Calculated properties

Within a collision-limit estimate on PBE0-D3(BJ), the gas-phase reaction WCl5(PMe3) → WCl5 + PMe3 (remark: not checked against measurements; spin-orbit coupling is treated only roughly) is found to have a log10 of an upper bound on the high-pressure rate constant in s⁻¹ at 200 °C of 1.4, a log10 of an upper bound on the high-pressure rate constant in s⁻¹ at 300 °C of 4.3 and a log10 of an upper bound on the high-pressure rate constant in s⁻¹ at 400 °C of 6.4.
Within a collision-limit estimate on r²SCAN-D4//PBE0-D3(BJ), the gas-phase reaction La(SH)3 → La(SH)2 + SH (remark: not checked against measurements) is found to have a log10 of an upper bound on the high-pressure rate constant in s⁻¹ at 200 °C of -24.2, a log10 of an upper bound on the high-pressure rate constant in s⁻¹ at 300 °C of -16.8 and a log10 of an upper bound on the high-pressure rate constant in s⁻¹ at 400 °C of -11.6.